DFT results

the bond scission of adsorbed CH3CCH that gives CH2CCH* and H* on molybdenum (110) was studied in optB88-vdW//rev-vdW-DF2 (remark: not checked against measurements), where its reaction energy E_rxn, non-interacting separate adsorbates equals 0.16 eV.

acac* → CH3C(O)CHC(CH2)O* + H* on the Co(0001) surface (acac: acetylacetonate) was studied in optB88-vdW//rev-vdW-DF2 (remark: not checked against measurements), where its reaction energy E_rxn, non-interacting separate adsorbates equals 0.00 eV.

Within HSE06-D3(BJ)//r²SCAN+rVV10, the reaction SiH2* → SiH* + H* (decomposition of an adsorbed fragment; the group's H moves to a surface Si atom that is bonded to its site) bridging neighbouring atoms of two dimers in one row (Si and Si) on otherwise clean Si(001)-2×1 with one P atom in the nearest like top site not bonded to the site (lateral cell area of 2.36 nm²) (remark: not checked against measurements) is found to have a ΔE_rxn, product at the best site found of -0.34 eV.

Within rev-vdW-DF2//r²SCAN+rVV10, the reaction ethanedithiol → C2H5S2* + H* (by S-H scission, with the H going to the surface's N; ethanedithiol = 1,2-ethanedithiol) on bare TiN(100) (1.16 nm² cell) (remark: not checked against measurements) is found to have an energy change of reaction from isolated reactants to adsorbed products of -1.29 eV.

The reaction [C3H4F3S]* + MoCl5 → Cl* + [C3H4F3S]MoCl4 at a full inhibitor layer of CF3C2H4SH (bound by CF3C2H4SH + NH2* → C3H4SF3* + NH3; 3.4 per nm²) on amorphous Si3N4 with 4.3×10¹⁴ cm⁻² NH2 and 4.3×10¹⁴ cm⁻² NH (slab cell with a surface area of 1.16 nm²) was studied in r²SCAN+rVV10 (remark: not checked against measurements; its edge-sharing tetrahedra may be unusually reactive; one patch of a glass that a learned potential made; the separated products may be too high; the slab has a lower form), where its reaction energy from the separated reactants to the separated products equals -0.39 eV.

the reaction Rh(CH2CHCH2)* + O* → Rh(CH2CHCH)* + OH* on the Rh(111) surface was studied in rev-vdW-DF2 (remark: this method puts whole depositions too far uphill), where its reaction energy E_rxn, non-interacting separate adsorbates equals 0.08 eV.

The reaction HfCl4 → HfCl3* + Cl* at a full inhibitor layer of butanethiol (bound by BuSH + OH* → C4H9S* + H2O; 5.7 per nm²), less one molecule per cell, on wurtzite CoO(0001) with 5.7 bridging OH per nm² (a model of native cobalt oxide) (slab cell with a surface area of 1.40 nm²) was studied in HSE06-D3(BJ)//r²SCAN+rVV10 (remark: not checked against measurements; in the adsorbed product the ligand only bridges to the surface; other bonds change too), where its energy change of reaction from isolated reactants to adsorbed products equals -1.33 eV.

The reaction [C2H3O2]* + Ru(cymene)(chd) → [C2H3O2]Ru(cymene)* + chd (Ru(cymene)(chd) = (1,3-cyclohexadiene)(p-cymene)ruthenium) at a full inhibitor layer of acetic acid (bound by AcOH → C2H3O2* + ½ H2; 7.6 per nm²), less one molecule per cell, on Ru(0001) (clean surface) (slab cell with a surface area of 1.57 nm²) was studied in r²SCAN+rVV10 (remark: not checked against measurements), where its reaction energy from the separated reactants to the separated products equals 2.46 eV.

The reaction O-H* + butanal → O-(butanal·H)* on non-crystalline Al2O3 with 7.2 surface OH groups per square nanometer (slab cell with a surface area of 1.11 nm²) was studied in r²SCAN+rVV10 (remark: not checked against measurements; includes a surface proton's move; one patch of a glass that a learned potential made; other bonds change too; the slab has a lower form), where its energy change of reaction from isolated reactants to adsorbed products equals -0.36 eV.

the reaction Ni(Cp)* → Ni(cyclo[CCHCHCHCH])* + H* on Al/Ni-terminated NiAl(110) was studied in RPBE//rev-vdW-DF2 (remark: this method puts whole depositions too far uphill), where its reaction energy E_rxn, non-interacting separate adsorbates equals 1.27 eV.

Within r²SCAN+rVV10//rev-vdW-DF2, the reaction AlH(Cp)* → AlH* + (Cp)* on Al-terminated RuAl(100) (remark: this method puts whole depositions too far uphill) is found to have a reaction energy E_rxn, non-interacting separate adsorbates of 0.25 eV.

Within optB88-vdW//rev-vdW-DF2, the reaction Al(CH3)2* + WF6* → Al(CH3)2F* + WF5* on W(110) (remark: this method puts whole depositions too far uphill; an adsorbed state has a lower form, perhaps behind a barrier; a bond is so stretched that an adsorbate may be little more than its pieces) is found to have a reaction energy E_rxn, non-interacting separate adsorbates of -2.32 eV.